DFT results

Formula  Symmetry  Functional  Remark  ω<sub>max</sub>(Γ) [cm^-1]
ScInN<sub>2</sub>  P4/mmm  PET-MAD-S 1.6 (machine-learned potential)  without LO-TO splitting  517
ZrTiSi<sub>2</sub>  P2<sub>1</sub>/m  PET-OMAD-S (machine-learned potential)  without LO-TO splitting  421
Ti<sub>2</sub>ZrCN<sub>2</sub>  I4/mmm  GGA-PBEsol  without LO-TO splitting  648
NbCoPb  F-43m  GGA-PBEsol  without LO-TO splitting  243
Al<sub>5</sub>P<sub>3</sub>As<sub>2</sub>  Imm2  GGA-PBEsol  without LO-TO splitting  435
WMoSb<sub>2</sub>  P-6m2  PET-OMat-S (machine-learned potential)  without LO-TO splitting  230
Sc<sub>5</sub>AlN<sub>6</sub>  C2/m  GGA-PBE  without LO-TO splitting  656
NiZnSn<sub>2</sub>  P-3m1  PET-OMat-S (machine-learned potential)  without LO-TO splitting  222